DFT results

Within DD-RSH-CAM, an indium substitutional on gallium (InGa) in GaAlSb$_2$ (P-4m2, #115) (an ordered alloy) is found to have a nearest-neighbor In-Sb distance (charge state 0) of 2.78 Å and an off-center displacement of In (charge state 0) of 0.01 Å.